When Rb₂PrGdO₄ in P3̄m1, No. 164 is calculated with HSE06 (remark: 4f levels left out), the theoretical smallest valence-to-conduction band separation at the same k-point is 4.91 eV. We ran r²SCAN on Mg₂Rh₄GaSi in P4/mmm, No. 123 and found that its reflectance (λ = 450 nm) is 50 %, its reflectance (λ = 550 nm) is 49 %, its reflectance (λ = 633 nm) is 52 % and its reflectance (λ = 650 nm) is 52 %. We ran r²SCAN on ZrRhCu in Imm2, No. 44 and found that its reflectance (λ = 450 nm) is 49 %, its reflectance (λ = 550 nm) is 44 %, its reflectance (λ = 633 nm) is 45 % and its reflectance (λ = 650 nm) is 46 %. When HoNiGe in Pnma, No. 62 is calculated with r²SCAN, the D(EF) is 0.54 per eV per atom. When Ti₃NbFe₈ in R3m, No. 160 is calculated with r²SCAN, the spontaneous magnetization is 1.03 T and the degree of spin polarisation at the Fermi energy is -8 %. We ran r²SCAN on Sc₂InSn₂ in P4/mbm, No. 127 and found that its magnitude of CQ(In) is 60.6 MHz, its highest zero-field quadrupole resonance frequency of the In nuclei is 10.1 MHz, its tin electric field gradient (Vzz) is -16.7 ×10²¹ V/m² and its EFG asymmetry (Sn) is 0.10. When HgScPuO₆ in P3̄1c, No. 163 is calculated with r²SCAN, the energy above the ground-state hull is 109 meV atom⁻¹, the cohesive energy is 5.00 eV per atom, the mass per unit volume is 7.84 g/cm³ and the DFT+SOC formation energy is -2.317 eV per atom. We ran r²SCAN on TaNbMoMn in F4̄3m, No. 216 and found that its V/N is 15.6 A^3/atom.